According to r²SCAN, VMo$_{2}$B$_{4}$ (space group Immm) has a root-mean-square Fermi velocity of 5.64 10⁵ m/s. At the r²SCAN level, MnFe$_{2}$B$_{4}$ (space group Immm) shows a root-mean-square Fermi velocity of 3.00 10⁵ m/s and an excess of the majority spin's squared plasma frequency over the minority's of 0.0 eV². According to r²SCAN, LiMnSe2 (space group P-3m1) has a root-mean-square Fermi velocity of 3.61 10⁵ m/s and an excess of the majority spin's squared plasma frequency over the minority's of 7.4 eV². At the r²SCAN level, LuOsB$_{2}$ (space group Pnma) shows a root-mean-square Fermi velocity of 2.24 10⁵ m/s. At the r²SCAN level, Y$_{5}$Pt$_{2}$ (space group C2/c) shows a root-mean-square Fermi velocity of 1.91 10⁵ m/s. At the r²SCAN level, Y$_{5}$Rh$_{3}$ (space group P6$_{3}$/mcm) shows a root-mean-square Fermi velocity of 2.38 10⁵ m/s. According to r²SCAN, SrPdP (space group P6$_{3}$/mmc) has a root-mean-square Fermi velocity of 6.77 10⁵ m/s and a ratio of the middle to the lowest plasma frequency of 7.3. According to r²SCAN, Ni$_{2}$CuAl (space group Fm$\bar{3}$m) has a root-mean-square Fermi velocity of 5.68 10⁵ m/s. At the r²SCAN level, NbPtGe (space group Pnma) shows a root-mean-square Fermi velocity of 2.85 10⁵ m/s and a ratio of the highest to the lowest plasma frequency of 1.10. At the r²SCAN level, Ta$_{2}$Ni$_{3}$Pt$_{3}$ (space group P2$_{1}$/m) shows a root-mean-square Fermi velocity of 2.74 10⁵ m/s. According to r²SCAN, Y$_{5}$AlSn$_{2}$ (space group Cmcm) has a root-mean-square Fermi velocity of 1.59 10⁵ m/s. According to r²SCAN, Na$_{6}$SnSb (space group P$\bar{6}$m2) has a root-mean-square Fermi velocity of 3.84 10⁵ m/s and a ratio of the middle to the lowest plasma frequency of 6.0. According to r²SCAN, Y$_{5}$In$_{2}$As (space group Ama2) has a root-mean-square Fermi velocity of 1.38 10⁵ m/s. According to r²SCAN, cubic perovskite SrNbO3 (space group Pm-3m) has a root-mean-square Fermi velocity of 7.00 10⁵ m/s. At the r²SCAN level, YThPt$_{2}$Ge$_{4}$ (space group Immm) shows a root-mean-square Fermi velocity of 5.25 10⁵ m/s. According to r²SCAN, Pt$_{5}$Al$_{2}$B (space group I$\bar{4}$2m) has a root-mean-square Fermi velocity of 4.32 10⁵ m/s. At the r²SCAN level, ScFeZnGa$_{4}$ (space group P4/mmm) shows a root-mean-square Fermi velocity of 3.78 10⁵ m/s. At the r²SCAN level, Ni$_{4}$Ge$_{3}$P$_{9}$ (space group R3) shows a root-mean-square Fermi velocity of 2.43 10⁵ m/s. At the r²SCAN level, Na$_{9}$Sn$_{4}$ (space group P6$_{3}$/mmc) shows a root-mean-square Fermi velocity of 5.17 10⁵ m/s and a ratio of the middle to the lowest plasma frequency of 2.3. According to r²SCAN, Y5Ru2 (space group C2/c) has a root-mean-square Fermi velocity of 2.02 10⁵ m/s and a ratio of the middle to the lowest plasma frequency of 1.2. At the r²SCAN level, Sr$_{2}$PtN (space group Cmcm) shows a root-mean-square Fermi velocity of 4.23 10⁵ m/s and a ratio of the highest to the middle plasma frequency in r2SCAN of 5.6. At the r²SCAN level, MgHfBi (space group P4/nmm) shows a root-mean-square Fermi velocity of 6.00 10⁵ m/s and a ratio of the middle to the lowest plasma frequency of 3.7. According to r²SCAN, Co3PtN (space group Pm-3m) has a root-mean-square Fermi velocity of 2.43 10⁵ m/s and an excess of the majority spin's squared plasma frequency over the minority's of -1.3 eV². At the r²SCAN level, Chevrel-phase YMo$_{6}$S$_{8}$ shows a root-mean-square Fermi velocity of 2.06 10⁵ m/s and a ratio of the highest to the lowest plasma frequency of 2.03. At the r²SCAN level, Lu2Fe2Ge2C (space group C2/m) shows a root-mean-square Fermi velocity of 2.66 10⁵ m/s. At the r²SCAN level, MnOsAs (space group P$\bar{6}$2m) shows a root-mean-square Fermi velocity of 4.45 10⁵ m/s and an excess of the majority spin's squared plasma frequency over the minority's of -5.4 eV². According to r²SCAN, Lu$_{2}$IrGeTe (space group R3m) has a root-mean-square Fermi velocity of 4.44 10⁵ m/s and a ratio of the middle to the lowest plasma frequency of 4.3. According to r²SCAN, TiMo$_{2}$B$_{4}$ (space group Immm) has a root-mean-square Fermi velocity of 5.99 10⁵ m/s. According to r²SCAN, Ti2V2AlC2N (space group P63/mmc) has a root-mean-square Fermi velocity of 1.78 10⁵ m/s. At the r²SCAN level, FeTe (space group Amm2) shows a root-mean-square Fermi velocity of 1.85 10⁵ m/s and an excess of the majority spin's squared plasma frequency over the minority's of 0.0 eV². According to r²SCAN, LaGaGe$_{7}$ (space group Amm2) has a root-mean-square Fermi velocity of 4.63 10⁵ m/s and a ratio of the middle to the lowest plasma frequency of 1.3. At the r²SCAN level, La$_{2}$Rh$_{3}$Cd$_{4}$O$_{2}$ (space group I4/mmm) shows a root-mean-square Fermi velocity of 3.27 10⁵ m/s and a ratio of the middle to the lowest plasma frequency of 2.6.